Calculated properties

BaCuCrAs₂ (No. 119), (100) surface, slab thickness = 4.1 Å | PBEsol+DMFT | largest persistent d-electron local moment in the paramagnet 3.576 μB | largest instantaneous d-shell magnetic moment 3.780 μB
CuInCrS4 (Imma), Ag substituting for Cu, 1 in 4 | PBEsol+DMFT | largest persistent d-electron local moment in the paramagnet 3.048 μB | largest instantaneous d-shell magnetic moment 3.293 μB
MnPd₂Ga (No. 139), (100) surface, slab thickness = 7.9 Å | PBEsol+DMFT | largest persistent d-electron local moment in the paramagnet 4.113 μB | largest instantaneous d-shell magnetic moment 4.170 μB
Mn₄AlFeCo₂C₈ (No. 5) | PBEsol+DMFT | largest persistent d-electron local moment in the paramagnet 0.463 μB | largest instantaneous d-shell magnetic moment 1.913 μB | quasiparticle mass enhancement 1.417
cubic calcium difluoride, manganese replacing calcium (MnCa), substitution level 1/8 | PBEsol+DMFT | largest persistent d-electron local moment in the paramagnet 4.938 μB | largest instantaneous d-shell magnetic moment 4.944 μB
Cr₃Ir (No. 223), magnesium replacing iridium (MgIr), 25% Mg doping | PBEsol+DMFT | largest persistent d-electron local moment in the paramagnet 0.386 μB | largest instantaneous d-shell magnetic moment 2.077 μB
beta-MoGe2 (I4/mmm), Pb substituting for Mo, 20% Pb | PBEsol+DMFT | largest persistent d-electron local moment in the paramagnet 0.098 μB | largest instantaneous d-shell magnetic moment 1.761 μB
spinel Lu₂MnSe₄, sulfur replacing selenium (SSe), 6.25% S doping | PBEsol+DMFT | largest persistent d-electron local moment in the paramagnet 4.794 μB | largest instantaneous d-shell magnetic moment 4.816 μB